## Pd3Pt (space group No. 187)
HSE06 hybrid DFT results
remark: doubtful: it includes the strain energy of another functional's geometry
energy of formation: 0.00 eV per atom

## Hf4Se3Ta4Te (space group No. 107)
r2SCAN+D3(BJ) results
energy of formation: -0.78 eV per atom